Simulation summary

- O<sub>2</sub> molecule at an interstitial site in amorphous InGaZnO with an In:Ga:Zn ratio of 4:2:3, at a site beside a void where it rests at charge 0 as a triplet O2 molecule, with O bonded to Zn at 2.35 Å, and O bonded to Zn at 2.41 Å, Fermi level at the conduction band minimum, against O2 gas: HSE06 (remark: a learned potential made the glass; not checked against measurements, and a related check on crystals missed; without dispersion; one site in one model) E<sub>form</sub>, charge state 0 1.52 eV, E<sub>form</sub>, charge state -1 1.06 eV, E<sub>form</sub>, charge state -2 1.30 eV
- TiN(111), with a full layer of O in the places of the next N, and H on one O in three, surface Ti atom (bonded to 3 O, and to 2 O of the adsorbate; 0.8 Å above the adsorbate-free surface's top heavy atom) beside reacted O3 (split into O (on Ti) and O2 (on Ti)), coverage 1.08 per nm²: r2SCAN ΔSCF on r2SCAN+rVV10 geometries (remark: its lab check passed, but had no case like this; an idealized termination; other products may be lower) E<sub>B</sub>(Ti 2p3/2) − E<sub>B</sub>(substrate Ti 2p3/2) 1.38 eV, initial-state part of BE(Ti 2p3/2) − BE(substrate Ti 2p3/2) 0.53 eV, final-state contribution to the Ti 2p3/2 core-level shift relative to the substrate peak 0.85 eV
- BHF<sub>2</sub>(ads) → BHF(ads) + F(ads) on the Mo(110) surface: RPBE//rev-vdW-DF2 (remark: not checked against measurements) energy of reaction with all species adsorbed separately -0.28 eV
- parallel bilayer of SnS2 on GaSe midway between AbbA BcA and AbbA CaB stacking, sites lettered from the bottom, anions in capitals, strained to a common lattice: HSE06-D3(BJ) on r2SCAN+rVV10 geometries (remark: not checked against measurements) ΔV (top vacuum − bottom vacuum) -26.3 mV
- the reaction ZrI4* + H* → ZrI3* + HI* on Si-terminated ZrSi2(021) (axes c < a < b): r2SCAN+rVV10//rev-vdW-DF2 (remark: this method puts whole depositions too far uphill) energy of reaction with all species adsorbed separately 1.27 eV
- porous low-k organosilicate glass (SiCOH) with two methyl groups per three Si atoms (simulated as Si<sub>27</sub>C<sub>18</sub>O<sub>45</sub>H<sub>54</sub>), reaction Si-CH3 + HF → Si-F + CH4 of one molecule with one Si-CH3 bond, at one 1.84 Å bond picked as typical, with the attacked Si bonded to 3 O and 1 C, and the leaving C to 3 H and 1 Si at angles of 110°, 111° and 112° to the bond: r2SCAN+rVV10 (remark: this method missed its lab check on reaction energies; the glass is a bond-switching model) reaction free energy ΔG (T = 25 °C, p = 1 bar for each gas, byproduct desorbed into the gas) -1.51 eV, reaction free energy ΔG (T = 400 °C, p = 1 bar for each gas, byproduct desorbed into the gas) -1.45 eV, reaction free energy ΔG (T = 900 °C, p = 1 bar for each gas, byproduct desorbed into the gas) -1.34 eV
- e + SiFCl<sub>2</sub> → F + SiCl<sub>2</sub>+ + 2e (dissociative ionization, gas phase): B2GP-PLYP-D3(BJ)//ωB97X-D3(BJ) (remark: not checked against measurements) thermodynamic threshold energy at 0 K 14.14 eV
- orthorhombic Pca2_1 Hf<sub>0.5</sub>Zr<sub>0.5</sub>O<sub>2</sub> doped with Sn on 6.25% of the cation sites, with uncompensated vacancies on 3.12% of the O sites, stress-free, one quasi-random Hf15Zr15Sn2O62 cell, uniform polarization reversal with the polar and spacer layers swapping roles: r2SCAN+rVV10 (remark: not checked against measurements) transition-state energy for polarization switching, relative to the initial polar state 68.1 meV per formula unit, end-point energy difference of the switching path (final minus initial) at fixed dopant arrangement 42.5 meV per formula unit, P<sub>sp</sub> (half the switching charge along c) 48.6 μC/cm²
- gas-phase dissociative electron attachment e⁻ + MoO(OMe) → Mo(OMe) + O⁻: PBE0-D3(BJ)//ωB97X-D3(BJ) (remark: not checked against measurements) thermodynamic threshold energy at 0 K 5.13 eV
- conversion of Ni(CH<sub>3</sub>N(CH<sub>3</sub>)CHCH(CH<sub>3</sub>)O) to Ni plus CH<sub>3</sub>N(CH<sub>3</sub>)CHCH(CH<sub>3</sub>)O (all adsorbed) on a NiSi<sub>2</sub>(111) slab terminated by Si atoms: r2SCAN+rVV10//rev-vdW-DF2 (remark: the same calculation in rev-vdW-DF2 missed its lab check) forward barrier E<sub>a</sub>,fwd, referenced to the adsorbed reactant 0.76 eV
- polar orthorhombic (Pca21) ZrO2 with Ce on 6.25% of the cation sites, (111) film at -3% biaxial strain, one quasi-random Zr30Ce2O64 cell: HSE06 on r2SCAN+rVV10 geometries (remark: not checked against measurements) computed bandgap (counting any defect levels) 4.11 eV
- methylated amorphous SiO2 (a model of SiOCH), with 2.8 Si-CH3 and 1.4 OH per nm², reaction O-H* + GeCl4 → O-GeCl3* + HCl, 1.45 nm² cell, gas at 10 Pa: transition-state theory on optB88-vdW//r2SCAN+rVV10 (remark: not checked against measurements; one patch of a glass that a learned potential made; the slab may have a lower form) Arrhenius activation energy of the gaseous product's desorption step, 250 °C 0.27 eV, log10[k<sub>des</sub>(product) (s⁻¹)] at 250 °C 11.7
- the reaction MoO(NH)Cl3* + H* → MoO(NH)Cl2* + HCl* on Mo/N-terminated β-Mo2N(001): harmonic transition-state theory on RPBE//rev-vdW-DF2 (remark: a much lower path may exist; only an estimate, as no saddle converged) log10 k<sub>fwd</sub> (s⁻¹ per site, unit coverages) at 200 °C -4.6, log10 k<sub>fwd</sub> (s⁻¹ per site, unit coverages) at 300 °C -1.4, log10 k<sub>fwd</sub> (s⁻¹ per site, unit coverages) at 400 °C 0.9
- tetragonal MoSi<sub>2</sub> (I4/mmm), Ta<sub>Si</sub> center: PBEsol on r2SCAN geometries (remark: not checked against measurements; may not be converged with the cell's size) Ta impurity formation energy, referenced to bulk Ta and bulk Si 2.56 eV
- non-crystalline Al<sub>2</sub>O<sub>3</sub> with 7.2 surface OH groups per square nanometer, bis(ethylbenzene)molybdenum adsorbed on a full inhibitor layer of bis(dimethylamino)dimethylsilane (bound by SiMe2(NMe2)2 + H* → SiC4H12N* + C2H7N; 1.8 per nm²), 1.11 nm² cell: optB88-vdW//r2SCAN+rVV10 (remark: not checked against measurements; crowded by its periodic images; one patch of a glass that a learned potential made; the slab has a lower form) adsorption energy of the intact molecule, negative when bound -1.08 eV
- outward diffusion of H at the Si-terminated IrSi(011) surface, axes b < a < c, the most weakly bound atom of an adsorbed layer of 10.2 H atoms/nm² (8 per cell), with the others left on the surface, from its most stable site 2.15 to 4.3 Å deep to that up to 2.15 Å deep: rev-vdW-DF2 (remark: not checked against measurements; a whole plane shifted sideways, so it may depend on the slab's size) overall energy barrier without zero-point correction 0.44 eV, change in the energy barrier on including zero-point energy 0.06 eV, preexponential factor A at 300 °C 6.3e+12 s⁻¹
- non-crystalline HfO<sub>2</sub> with 6.7 surface OH groups per square nanometer, tetrakis(dimethylamido)hafnium adsorbed on a full inhibitor layer of chlorotrimethylsilane (bound by SiMe3Cl + H* → SiC3H9* + HCl; 2.5 per nm²), less one molecule per cell,, 1.19 nm² cell, gas at 10 Pa: transition-state theory on optB88-vdW//r2SCAN+rVV10 (remark: not checked against measurements; one patch of a glass that a learned potential made; with estimated vibrations) log10(θ) at adsorption-desorption equilibrium for the intact molecule, 250 °C, reactions ignored -2.9
- bare W(110), N atom (in N2; bonded to N, and to 3 W of the surface; one of 2 alike) of reacted N2O (split into N2 (on W) and O (on W)), coverage 0.88 per nm²: PBEsol ΔSCF on r2SCAN+rVV10 geometries (remark: its lab check passed, but had no case like this; other products may be lower) N 1s BE (vs. E<sub>F</sub>, one-point calibration to experiment) 398.69 eV
- an O vacancy holding two H in amorphous In-Ga-Zn oxide (In:Ga:Zn = 5:1:6), mean over sites, Fermi level at the conduction band minimum, against ½O2 and ½H2: HISS (remark: a learned potential made the glass; not checked against measurements; some of its traps are shallow in r2SCAN, and may ionise in a larger cell) E<sub>form</sub>, charge state 0 3.58 eV
- amorphous InGaZnO4 of low density (5.24 g/cm³), O atom (bonded to 1 In, 1 Ga and 1 Zn; 3.90 Å from the defect) at an O vacancy holding one H (charge +1; as H on metal; the missing O was bonded to 2 In and 2 Zn; nearest metals Zn at 1.7 Å, In at 2.3 Å, Zn at 2.4 Å, In at 2.8 Å and Zn at 4.3 Å): LAK on r2SCAN geometries (remark: such values missed their lab check; a learned potential made the glass; includes a lasting rearrangement of the glass; the sign means little, as η is near 1) nuclear quadrupole coupling constant C_Q of ¹⁷O 4.91 MHz
- Ag (Fm-3m), Os on Ag's site at the coherent twin boundary on (111): r²SCAN net atomic charge of Os from Bader analysis, site nearest the fault plane -0.23 e, nearest-neighbor distance of Os on the site nearest the fault plane 2.863 angstrom, Bader charge of Os far from the fault -0.21 e, Os nearest-neighbour distance far from the fault plane 2.861 angstrom, ΔV<sub>rel</sub> at a site remote from the fault plane -4.4 Å3
- antipolar orthorhombic (Pbca) HfO2 with Mn on 9.38% of the cation sites and compensating vacancies on 4.69% of the O sites, stress-free, one quasi-random Hf29Mn3O61 cell: HSE06 on r2SCAN+rVV10 geometries (remark: not checked against measurements; the polar phase is strongly distorted) top of the occupied states relative to that of the polar Pca2_1 phase, anion-aligned -0.15 eV, conduction band minimum relative to that of the polar Pca21 phase (aligned at the anions) -0.32 eV
- V_O near the amorphous-Al<sub>2</sub>O<sub>3</sub>/ZnO(11-20) interface, 0.5 Å into the ZnO from interface 1, total charge +1, reaction: H in the O vacancy → the vacancy + H on a nearby anion: HSE06 + transition-state theory with a kT/h prefactor (remark: one path at one site in one model; not checked against measurements) log10 of the zero-point-energy-corrected forward reaction frequency in Hz (s⁻¹) at 125 °C -9.2, log10 of the zero-point-energy-corrected forward reaction frequency in Hz (s⁻¹) at 400 °C 0.1, decadic logarithm of the ZPVE-corrected rate constant of the reverse reaction in s⁻¹ at 125 °C 5.6, decadic logarithm of the ZPVE-corrected rate constant of the reverse reaction in s⁻¹ at 400 °C 8.8
- P42/nmc-phase ZrO<sub>2</sub> whose cation sites are 6.25% Gd and whose O sites are 1.56% vacant, the vacancies compensating the dopant, clamped to the polar phase's (111) plane at -1% biaxial strain, in its own lowest orientation, one quasi-random Zr30Gd2O63 cell: r²SCAN (remark: not checked against measurements) mean high-frequency relative permittivity 5.02
- Rh self-diffusion in bulk Rh: r²SCAN (remark: this method missed its lab check) V_Rh formation energy 1.81 eV, rhodium self-interstitial formation energy 6.50 eV
- WO<sub>3</sub> (amorphous, OH: 4.1 nm⁻², W native oxide model) vs SiO<sub>2</sub> (amorphous, OH: 4.1 nm⁻²), initial uptake of MoCl5 after the inhibitor butylphosphonic acid (100 Pa; a layer with a one-molecule gap in each cell wherever it stays), precursor at 10 Pa: transition-state theory on HSE06-D3(BJ)//r2SCAN+rVV10 (no better than guessing on published processes) (remark: r2SCAN+rVV10 missed its lab check on sticking probabilities; first steps on ideal surfaces, not a film's selectivity; one patch of a glass that a learned potential made; the slab has a lower form; this approach missed its lab check on selectivity; uptake on oxidised W is rough) log₁₀ of the uptake-rate ratio of oxidized W to SiO<sub>2</sub> at 250 °C 0.0, log₁₀ of the uptake-rate ratio of oxidized W to SiO<sub>2</sub> at 400 °C -0.2, log₁₀ of the uptake-rate ratio of oxidized W to SiO<sub>2</sub> at 550 °C -0.7
- Si(100)-(2×1), with one H on each dimer atom, band of the rock of CH3 bonded to O (4 modes per cell) at the reacting site after the step Si-H* + Si(nPr)(OMe)3 → Si-Si(nPr)(OMe)2* + MeOH, 1.2 nm² cell: PBEsol (remark: not checked against measurements; the product may have lower forms) absolute IR intensity A per cell (E-field perpendicular to the surface) 5.2 km/mol
- germanium (100) surface, 2×1 dimer reconstruction, with one hydrogen atom on each dimer atom, reaction Ge-H* + SiH3Me → Ge-SiH2Me* + H2 (SiH3Me = methylsilane), 1.28 nm² cell: r2SCAN+rVV10 (remark: this method missed its lab check on barriers; other bonds change too) activation energy E<sub>a</sub> referenced to the adsorbed state 1.72 eV, saddle-point energy relative to the isolated reactants 1.46 eV
- H interstitial near where Al<sub>2</sub>O<sub>3</sub> meets the (0001) face of GaN, 3.5 Å into the GaN from interface 2, the N face, (000-1), of GaN against Al2O3, bonded to 1 N at charge +1, bonded to 3 Ga at charge -1, Fermi level at the VBM of GaN, against H2 molecules: HSE06 (remark: one site in one model; the H stays a proton, with its electrons on the stack's own atoms; not checked against measurements) E<sub>form</sub>(q = 0) 2.84 eV
- bare (110) face of InP, C atom (in C2H6N; bonded to 3 H and N; one of 2 alike) of the adsorbed product of the step Hf(NMe2)4 → Hf(NMe2)3* + NMe2*, coverage 0.68 per nm²: HSE06 ΔSCF on r2SCAN+rVV10 geometries (remark: not checked against measurements; the product may have lower forms) C 1s XPS chemical shift vs. C bonded to 3 H and one N in gaseous tetrakis(dimethylamido)hafnium -1.46 eV
- beta-Si<sub>3</sub>N<sub>4</sub>, V<sub>N</sub> center, in its lowest form at each charge: r²SCAN (remark: not checked against measurements) relaxation volume in charge state 0 -1.9 Å3
- gas-phase dissociative ionization e⁻ + SnMe2I → SnMeI⁺ + CH3 + 2 e⁻: CCSD(T)//ωB97X-D3(BJ) (remark: not checked against measurements) thermodynamic threshold energy at 0 K 9.66 eV